Computed values

Task: estimate the r2SCAN result for an O atom (bonded to 2 In, 1 Ga and 1 Zn; 3.08 Å from the defect) at an O vacancy holding two H (charge +2; as one H on metal and a hydroxyl; the missing O was bonded to 2 Ga and 1 Zn; nearest metals Ga at 1.8 Å, Ga at 1.9 Å, Zn at 2.5 Å, Zn at 3.9 Å and Ga at 3.9 Å) in InGaZnO4 with an amorphous structure (remark: not checked against measurements; a learned potential made the glass; without the cell's charged background, about 0.2 eV higher per unit of positive charge; with the core hole its sign may differ).
Answer: initial-state O 1s core-level binding energy shift relative to the O average in the defect-free film 0.42 eV and initial-state ΔBE(O 1s) vs. the same atom without the defect 0.18 eV

Q: What does r2SCAN give for an O atom (bonded to 2 In and 2 Zn; 2.59 Å from the defect) at an O vacancy holding one H (charge +1; as H on metal; the missing O was bonded to 2 In and 1 Zn; nearest metals In at 1.8 Å, Zn at 1.9 Å, In at 2.1 Å, In at 3.3 Å and Zn at 3.4 Å) in amorphous In-Ga-Zn-O (In:Ga:Zn = 3:1:1) (remark: not checked against measurements; a learned potential made the glass; includes a lasting rearrangement of the glass; without the cell's charged background, about 0.2 eV higher per unit of positive charge; with the core hole its sign may differ)?
A: The initial-state O 1s core-level binding energy shift relative to the O average in the defect-free film is -0.31 eV and the initial-state ΔBE(O 1s) vs. the same atom without the defect is -0.17 eV.